{"compound": "Sr3Cr2O6", "space_group": "I4/mmm", "method": "r2SCAN+rVV10", "ΔEf [eV/atom]": -2.82}
{"compound": "AgCuNi6Co4", "space_group": "#139", "method": "r²SCAN", "ΔEf [eV/atom]": 0.07}